According to r²SCAN+D3(BJ)-ATM, gold at the palladium position (5-fold site) in Al4 La1 Pd2 Si1 in P4/nmm, tetragonal (1 of 8 replaced) has a DOS near EF (about ±0.4 eV) of 0.321 states/eV per atom.
At the MS0 level, a neutral molybdenum antisite on the tantalum site (site 1 of 3) in C2 Mo1 Ta3 in P3m1, trigonal (24-site supercell) shows a DOS near EF (about ±0.4 eV) of 0.355 states/eV per atom.
At the r²SCAN level, a neutral boron interstitial defect in Cu2 Ni1 in P-3m1, trigonal (27-site supercell) shows a DOS near EF (about ±0.4 eV) of 0.569 states/eV per atom.
At the optB86b-vdW level, Pd2B in Pnnm shows a DOS near EF (about ±0.4 eV) of 0.268 states/eV per atom.